Calculated properties

Crystal & Symmetry & System & Theory & Remark & Result \\
\hline
FeBi2HfO6 & P21/c & (010) surface, 6.0 Å film & PBEsol+DMFT & - & max. long-lived d moment (PM state) 4.728 μ_B; highest instantaneous on-site magnetic moment of the d electrons 4.755 μ_B \\
TiMn2S6 & C2/m & sheet, 1 layer & PBEsol+DMFT & - & max. long-lived d moment (PM state) 3.134 μ_B; highest instantaneous on-site magnetic moment of the d electrons 3.372 μ_B \\
phi-Mn3Al10 & - & Co dopant on a Mn site, 1-in-6 replacement & PBEsol+DMFT & - & max. long-lived d moment (PM state) 1.006 μ_B; highest instantaneous on-site magnetic moment of the d electrons 2.149 μ_B \\
CrNi7 & Fm-3m & Ag dopant on a Ni site (next to 12 Ni), 1-in-28 replacement & PBEsol+DMFT & - & max. long-lived d moment (PM state) 3.335 μ_B; highest instantaneous on-site magnetic moment of the d electrons 3.638 μ_B \\
Sc3MnS6 & R3 & Zr dopant on a Sc site (site 1 of 3), 1-in-9 replacement & PBEsol+DMFT & - & max. long-lived d moment (PM state) 4.429 μ_B; highest instantaneous on-site magnetic moment of the d electrons 4.480 μ_B \\
NiTl2PbO6 & C2 & - & PBEsol+DMFT & - & max. long-lived d moment (PM state) 1.694 μ_B; highest instantaneous on-site magnetic moment of the d electrons 1.803 μ_B \\
Ta2MoSi2C5 & P3m1 & Nb dopant on a Ta site (site 1 of 2), dopant: Nb, 25% & PBEsol+DMFT & - & max. long-lived d moment (PM state) 0.256 μ_B; highest instantaneous on-site magnetic moment of the d electrons 1.751 μ_B \\
CuMnZrS4 & Imma & - & PBEsol+DMFT & - & max. long-lived d moment (PM state) 3.935 μ_B; highest instantaneous on-site magnetic moment of the d electrons 4.059 μ_B \\
V3Co5 & Cmmm & - & PBEsol+DMFT & - & max. long-lived d moment (PM state) 0.434 μ_B; highest instantaneous on-site magnetic moment of the d electrons 1.879 μ_B \\
MoW2VSe5Te3 & Pm & - & PBEsol+DMFT & - & max. long-lived d moment (PM state) 0.416 μ_B; highest instantaneous on-site magnetic moment of the d electrons 1.888 μ_B; m*/m_band 1.240 \\
Ni5O8 & R-3m & - & PBEsol+DMFT & - & max. long-lived d moment (PM state) 1.812 μ_B; highest instantaneous on-site magnetic moment of the d electrons 1.874 μ_B \\
Hf2Nb4CN5 & P3m1 & neutral N-on-C antisite, supercell of 48 atoms & PBEsol+DMFT & - & max. long-lived d moment (PM state) 0.055 μ_B; highest instantaneous on-site magnetic moment of the d electrons 1.625 μ_B \\
Ba2ZrRhO6 & Fm-3m & Hf dopant on a Zr site, 1-in-4 replacement & PBEsol+DMFT & - & max. long-lived d moment (PM state) 0.754 μ_B; highest instantaneous on-site magnetic moment of the d electrons 1.401 μ_B \\
TiSe & Cmme & - & PBEsol+DMFT & - & max. long-lived d moment (PM state) 0.181 μ_B; highest instantaneous on-site magnetic moment of the d electrons 1.597 μ_B; m*/m_band 1.228 \\
LaNiAs2 & P4/nmm & - & PBEsol+DMFT & - & max. long-lived d moment (PM state) 0.111 μ_B; highest instantaneous on-site magnetic moment of the d electrons 1.010 μ_B; m*/m_band 1.230 \\
V4Mo3Co & P4/mmm & W dopant on a Mo site (8-fold site), 1-in-12 replacement & PBEsol+DMFT & - & max. long-lived d moment (PM state) 0.518 μ_B; highest instantaneous on-site magnetic moment of the d electrons 1.882 μ_B \\
TlFeSe2(100) slab & C2/m & film thickness 10.3 Å & PBEsol+DMFT & not the ground state & max. long-lived d moment (PM state) 0.943 μ_B; highest instantaneous on-site magnetic moment of the d electrons 2.042 μ_B; m*/m_band 2.091 \\
LaPdIn2 & Cmcm & - & PBEsol+DMFT & - & max. long-lived d moment (PM state) 0.011 μ_B; highest instantaneous on-site magnetic moment of the d electrons 0.725 μ_B; m*/m_band 1.003 \\
Sc3RhGa2 & P4/mmm & (110) surface, 7.0 Å film & PBEsol+DMFT & - & max. long-lived d moment (PM state) 0.034 μ_B; highest instantaneous on-site magnetic moment of the d electrons 1.220 μ_B; m*/m_band 1.007 \\
IrRu3O8 & R-3 & - & PBEsol+DMFT & - & max. long-lived d moment (PM state) 0.466 μ_B; highest instantaneous on-site magnetic moment of the d electrons 1.647 μ_B; m*/m_band 1.408 \\
bcc elemental iron(110) slab & Im-3m & film thickness 9.9 Å & PBEsol+DMFT & - & max. long-lived d moment (PM state) 2.159 μ_B; highest instantaneous on-site magnetic moment of the d electrons 2.562 μ_B \\
NbCo4Ni & F-43m & neutral Nb vacancy, 24-atom cell & PBEsol+DMFT & - & max. long-lived d moment (PM state) 0.707 μ_B; highest instantaneous on-site magnetic moment of the d electrons 1.759 μ_B \\
manganese aluminium boride MAB phase & Cmmm & P dopant on a B site, 1-in-10 replacement & PBEsol+DMFT & - & max. long-lived d moment (PM state) 1.096 μ_B; highest instantaneous on-site magnetic moment of the d electrons 2.157 μ_B \\
VInF3 & Pm-3m & Mo dopant on a vanadium site, 1-in-6 replacement & PBEsol+DMFT & - & max. long-lived d moment (PM state) 2.954 μ_B; highest instantaneous on-site magnetic moment of the d electrons 2.995 μ_B \\
MgNi2P2(100) slab & I4/mmm & film thickness 7.6 Å & PBEsol+DMFT & - & max. long-lived d moment (PM state) 0.058 μ_B; highest instantaneous on-site magnetic moment of the d electrons 0.961 μ_B; m*/m_band 1.194 \\
Rb2NaCrF6 & Fm-3m & - & PBEsol+DMFT & - & max. long-lived d moment (PM state) 2.928 μ_B; highest instantaneous on-site magnetic moment of the d electrons 3.010 μ_B \\
SrRuNiO6 & P312 & - & PBEsol+DMFT & - & max. long-lived d moment (PM state) 1.396 μ_B; highest instantaneous on-site magnetic moment of the d electrons 2.074 μ_B \\
TaMoN2 & P-3m1 & - & PBEsol+DMFT & - & max. long-lived d moment (PM state) 0.111 μ_B; highest instantaneous on-site magnetic moment of the d electrons 1.665 μ_B; m*/m_band 1.065 \\
Ir2Co & C2/m & (100) surface, 9.3 Å film & PBEsol+DMFT & - & max. long-lived d moment (PM state) 0.783 μ_B; highest instantaneous on-site magnetic moment of the d electrons 1.649 μ_B; m*/m_band 1.596 \\
Fe12GaSn & P2/m & - & PBEsol+DMFT & - & max. long-lived d moment (PM state) 2.286 μ_B; highest instantaneous on-site magnetic moment of the d electrons 2.598 μ_B \\
TiW3N4 & Imm2 & neutral W vacancy defect (site 1 of 2), supercell of 32 atoms & PBEsol+DMFT & - & max. long-lived d moment (PM state) 0.042 μ_B; highest instantaneous on-site magnetic moment of the d electrons 1.436 μ_B \\
W3VS5Se3 & Pm & neutral W vacancy defect (site 3 of 3), supercell of 24 atoms & PBEsol+DMFT & - & max. long-lived d moment (PM state) 0.316 μ_B; highest instantaneous on-site magnetic moment of the d electrons 1.814 μ_B \\